Within rev-vdW-DF2, SiH$_{3}$Cl* → SiH$_{2}$Cl* + H* on Si-terminated IrSi(011) (b < a < c) with 19.1 Ir nm⁻² preadsorbed (surface cell area 1.57 nm²) (remark: this method missed its lab check on clean surfaces' barriers; the saddle is mainly another motion than the bond's breaking; the clean surface's value is doubtful) is found to have a ΔE$_{a}$,app (covered − clean), with gas-phase reference states of -0.10 eV.